## hcp zinc, cadmium on a lattice site, Cd doping level: 6.25%
LDA results
density of states within about 0.4 eV of the Fermi level: 0.238 states/eV per atom